First-principles data

Calculations on a Ga atom (bonded to 4 O at 1.82 to 1.86 Å) in low-density amorphous InGaZnO4 (5.24 g/cm³) (defect-free, melt-quenched sample 7) with HSE06 on r2SCAN geometries (remark: such values missed their lab check; a learned potential made the glass) yield a gallium-71 quadrupolar coupling C_Q of -14.3 MHz.